DFT results

Within GGA-PBE, ordered Hf0.5Ti0.5Se2 (space group Pmmn, #59) (under 5 GPa) is found to have a density of 6.626 g/cm³, a mean distance to the nearest neighbour of 2.521 Å and a mean distance from the Se site to its 2 nearest neighbours of 2.547 Å.